We ran r²SCAN on r²SCAN+rVV10 geometries on a surface O atom (bonded to 2 Si, and to Ru of the adsorbate; 1.8 Å below the adsorbate-free surface's top heavy atom) beside intact adsorbed RuO4 on surface of dried amorphous SiO$_2$, with exposed Si atoms under strain and 1.4 free OH per square nanometre (θ = 0.69 nm⁻²) (remark: one small patch, and a learned potential made the glass; the surface is metastable, as it has a lower form) and found that its Bader effective charge of oxygen in the ground state is -1.48 e and its net Bader charge of the core-ionized oxygen atom, core-hole charge included is -0.90 e.
When an O atom (bonded to C, and to In of the surface; accepting an H bond from O) of intact adsorbed acetylacetone (enol) on clean InP(110) (θ = 0.68 nm⁻²) is calculated with r²SCAN on r²SCAN+rVV10 geometries, the Bader effective charge of oxygen in the ground state is -1.24 e.
When O$_{\mathrm{i}}$ in Rh (Fm$\bar{3}$m) (108 atoms in the defect-free supercell) is calculated with r²SCAN, the q$_{Bader}$(O) is -0.85 e, the closest O-Rh contact is 1.91 Å, the coordination number of O is 4, the trace of the relaxation volume tensor is 11.9 Å^3 and the isotropic part of the elastic dipole tensor is 20.9 eV.
We ran r²SCAN on the (Zn$_{\mathrm{Al}}$–H$_{\mathrm{i}}$) defect complex in α-Al$_2$O$_3$ (R$\bar{3}$c) (charge 0, atom: O with 3 Al at 1.82 to 1.88 Å and 1 Zn at 2.28 Å, 2.3 Å from the defect) and found that its ground-state partial charge on oxygen from Bader analysis is -1.64 e and its Δq$_{Bader}$(O) relative to the pristine bulk is 0.04 e.
We ran r²SCAN on Hf$_{\mathrm{In}}$ in bixbyite In$_2$O$_3$ (q = +1, 6-fold coordinated In site, host In–O bond lengths 2.13–2.23 Å) and found that its avg. Bader charge (4 O sites, 2.1 Å from defect center) is -1.31 e, its avg. Bader charge (2 O sites, 2.2 Å from defect center) is -1.32 e, its avg. Bader charge (6 In sites, 3.4 Å from defect center) is 1.93 e, its avg. Bader charge (2 O sites, 3.8 Å from defect center) is -1.28 e and its Bader charge on a single In atom at 3.9 Å from the defect centre is 1.94 e.
We ran r²SCAN on O hopping between interstitial positions in Pd$_2$Si (P$\bar{6}$2m) (highest saddle point on the [001] migration path, O adjacent to 1 Si) and found that its q$_{Bader}$(O) is -1.39 e and its QTAIM atomic basin volume of O is 10.4 Å^3.
We ran r²SCAN on r²SCAN+rVV10 geometries on a surface O atom (bonded to Si, and to Zr of the adsorbate; level with the adsorbate-free surface's top heavy atom) beside reacted Zr(NMe2)4 (turned into C8H25N4Zr (with H from the slab, on O)) on Si(100)-(2×1) with every dimer capped by one OH and one H, the OH groups aligned on one side of the row (θ = 0.85 nm⁻²) (remark: other products may be lower) and found that its Bader effective charge of oxygen in the ground state is -1.50 e and its net Bader charge of the core-ionized oxygen atom, core-hole charge included is -0.89 e.
We ran r²SCAN on the (Li$_{\mathrm{Zn}}$–Sn$_{\mathrm{In}}$) defect complex in ZnGaInO$_4$ (P2/m) (Ga/Zn row ordering, q = 0, In site with 6 In–O bonds of 2.17–2.23 Å) and found that its Bader charge on a single O atom at 1.0 Å from the defect centre is -1.29 e, its Bader charge on a single O atom at 2.1 Å from the defect centre is -1.32 e, its avg. Bader charge (2 O sites, 2.5 Å from defect center) is -1.29 e, its Bader charge on a single Zn atom at 2.9 Å from the defect centre is 1.33 e, its Bader charge on a single O atom at 3.0 Å from the defect centre is -1.29 e and its avg. Bader charge (3 O sites, 3.1 Å from defect center) is -1.32 e.
We ran r²SCAN on Ge$_{\mathrm{Y}}$ in cubic Y$_2$O$_3$ (q = +1, 6-fold coordinated Y site, host Y–O bond lengths 2.25–2.33 Å) and found that its avg. Bader charge (4 O sites, 1.8 Å from defect center) is -1.40 e, its avg. Bader charge (2 O sites, 2.8 Å from defect center) is -1.43 e, its avg. Bader charge (2 Y sites, 3.6 Å from defect center) is 2.20 e, its avg. Bader charge (4 Y sites, 3.7 Å from defect center) is 2.21 e, its avg. Bader charge (4 Y sites, 3.8 Å from defect center) is 2.21 e and its avg. Bader charge (2 Y sites, 4.0 Å from defect center) is 2.20 e.
When Bi$_{\mathrm{Sn}}$ in rutile SnO$_2$ (charge -1, atom: O with 2 Sn at 2.00 to 2.01 Å and 1 Bi at 2.27 Å, 2.3 Å from the defect) is calculated with r²SCAN, the ground-state partial charge on oxygen from Bader analysis is -1.28 e and the Δq$_{Bader}$(O) relative to the pristine bulk is 0.01 e.
We ran r²SCAN on r²SCAN+rVV10 geometries on a surface O atom (bonded to 2 Hf, and to Mo of the adsorbate; 0.2 Å below the adsorbate-free surface's top heavy atom) beside the adsorbed product of the step O-H* + MoO2Cl2 → O-MoO2Cl* + HCl on OH-terminated m-HfO$_2$(001) (7.6 bridging OH nm⁻²) (θ = 0.95 nm⁻²) (remark: the product may have lower forms) and found that its Bader effective charge of oxygen in the ground state is -1.22 e and its net Bader charge of the core-ionized oxygen atom, core-hole charge included is -0.77 e.
We ran r²SCAN on an O atom (bonded to 4 Hf at 2.18 to 2.65 Å; 2.1 Å from the defect's centre; 3.8 Å into the monoclinic HfO2(010) from the electrode's outer plane) at interstitial H (1.7 Å into the monoclinic HfO2(010) from the electrode's outer plane) in a stack of monoclinic HfO2(010) between TiN(001) electrodes (remark: one small model of the interface; the stack has a lower, rebuilt form; includes a wider rearrangement of the stack; atoms move off their sites) and found that its Bader atomic charge Q$_B$(O) in the electronic ground state is -1.37 e and its number of electrons gained by the core-ionized atom in bands within ~1 eV of E$_F$ is 0.00.
When a surface O atom (bonded to 3 Ir, and to Zr of the adsorbate; 0.2 Å above the adsorbate-free surface's top heavy atom) beside intact adsorbed ZrCp(NMe2)3 on Ir(111), with a quarter layer of O in fcc hollows (2×2) (coverage 0.98 per nm²) is calculated with r²SCAN on r²SCAN+rVV10 geometries, the Bader effective charge of oxygen in the ground state is -1.00 e and the net Bader charge of the core-ionized oxygen atom, core-hole charge included is -0.74 e.
We ran r²SCAN on La on Zr's site in HfZrO4 (Pc) (polar orthorhombic phase, Hf and Zr in alternate (001) planes, charge -1, atom: O with 1 Hf at 2.01 Å, 1 Zr at 2.05 Å and 1 La at 2.22 Å, 2.2 Å from the defect) and found that its ground-state partial charge on oxygen from Bader analysis is -1.31 e and its Δq$_{Bader}$(O) relative to the pristine bulk is 0.01 e.
When a surface O atom (bonded to H and Al, and to Hf of the adsorbate; donating an H bond to Cl; 0.1 Å below the adsorbate-free surface's top heavy atom; one of 3 alike) beside intact adsorbed HfCl4 on OH-terminated AlN(0001) with H$_2$O replacing OH on one in four of the top Al atoms (θ = 1.00 nm⁻²) is calculated with r²SCAN on r²SCAN+rVV10 geometries (remark: the slab has an unscreened polarization field; the surface is metastable, as it has a lower form; at best metastable, as a reacted form is lower; a bond of the surface opens), the Bader effective charge of oxygen in the ground state is -1.48 e, the net Bader charge of the core-ionized oxygen atom, core-hole charge included is -0.90 e and the peak-to-peak variation of the initial-state oxygen 1s shift among like atoms is 0.27 eV.
We ran r²SCAN on O$_{\mathrm{i}}$ in TiB$_2$ (P6/mmm) (lowest-energy site, O coordinated by 1 B) and found that its q$_{Bader}$(O) is -1.48 e and its QTAIM atomic basin volume of O is 7.7 Å^3.
When an O atom (bonded to 3 Ru of the surface) of the adsorbed product of the step RuO4 → RuO3* + O* on bare Ru(0001) surface (θ = 0.99 nm⁻²) is calculated with r²SCAN on r²SCAN+rVV10 geometries (remark: the product may have lower forms), the Bader effective charge of oxygen in the ground state is -0.83 e, the net Bader charge of the core-ionized oxygen atom, core-hole charge included is -0.64 e and the adsorbate's uptake of Bader electrons in response to core ionisation (overstates the charge transfer) is 0.82.
We ran r²SCAN on a vanadium atom occupying a Ga lattice site in monoclinic Ga$_2$O$_3$ (q = +2, 4-fold coordinated Ga site, host Ga–O bond lengths 1.84–1.87 Å) and found that its avg. Bader charge (4 O sites, 1.7 Å from defect center) is -1.10 e, its avg. Bader charge (2 Ga sites, 3.1 Å from defect center) is 1.92 e, its avg. Bader charge (3 O sites, 3.3 Å from defect center) is -1.29 e, its avg. Bader charge (3 Ga sites, 3.4 Å from defect center) is 2.00 e and its avg. Bader charge (3 O sites, 3.4 Å from defect center) is -1.29 e.
When F on O's site next to a vacancy of Zr in monoclinic ZrO2 (P21/c) (charge -3, on the O site with 3 Zr at 2.05 to 2.16 Å) is calculated with r²SCAN, the Bader charge of one O atom 2.4 Å from the defect center (lower value of the 2 types at that distance) is -1.29 e, the 2-atom average QTAIM charge for the higher-valued of 2 kinds of O site 2.4 Å from the defect centre is -1.21 e, the Bader charge on a single Zr atom at 2.7 Å from the defect centre is 2.66 e, the Bader charge on a single O atom at 2.9 Å from the defect centre is -1.30 e, the Bader charge on a single O atom at 3.0 Å from the defect centre is -1.27 e and the Bader charge on a single Zr atom at 3.0 Å from the defect centre is 2.66 e.
We ran r²SCAN on Pb$_{\mathrm{Zn}}$ in ZnO (charge state +2) and found that its avg. Bader charge (4 O sites, 2.1 Å from defect center) is -1.16 e, its Bader charge on a single O atom at 3.0 Å from the defect centre is -1.27 e, its avg. Bader charge (3 Zn sites, 3.3 Å from defect center) is 1.28 e and its avg. Bader charge (7 Zn sites, 3.4 Å from defect center) is 1.28 e.
We ran r²SCAN on V$_{\mathrm{Ge}}$ in hexagonal GeO$_2$ (charge state 0) and found that its Bader charge on a single O atom at 3.3 Å from the defect centre, the higher of 2 distinct values there is -1.22 e, its avg. Bader charge (2 O sites, 3.4 Å from defect center) is -1.27 e, its Bader charge on a single Ge atom at 3.4 Å from the defect centre is 2.48 e, its Bader charge on a single O atom at 3.5 Å from the defect centre is -1.25 e, its Bader charge on a single Ge atom at 3.6 Å from the defect centre is 2.47 e and its Bader charge on a single O atom at 3.9 Å from the defect centre is -1.25 e.
When an O atom (in CH3O3S; bonded to S, and to Mo of the surface) of reacted MeSO3H (split into CH3O3S (on Mo) and H (on O)) on Mo(110), with half a layer of O in threefold hollows (2×1) (coverage 0.89 per nm²) is calculated with r²SCAN on r²SCAN+rVV10 geometries (remark: other products may be lower), the Bader effective charge of oxygen in the ground state is -1.34 e, the net Bader charge of the core-ionized oxygen atom, core-hole charge included is -0.80 e and the adsorbate's uptake of Bader electrons in response to core ionisation (overstates the charge transfer) is 0.33.
When a vacancy of O next to a vacancy of Zr in ZrSiO4 (I41/amd) (charge -2, atom: O with 2 Si at 1.65 to 1.76 Å and 1 Zr at 2.35 Å, 4.2 Å from the defect) is calculated with r²SCAN, the ground-state partial charge on oxygen from Bader analysis is -1.62 e and the Δq$_{Bader}$(O) relative to the pristine bulk is -0.14 e.
When the (C$_{\mathrm{Si}}$–O$_{\mathrm{N}}$) defect complex in β-Si$_3$N$_4$ (charge -1, on the N site with 3 Si at 1.73 to 1.74 Å, atom: O with 2 Si at 1.63 to 1.64 Å, part of the defect) is calculated with r²SCAN, the ground-state partial charge on oxygen from Bader analysis is -1.63 e.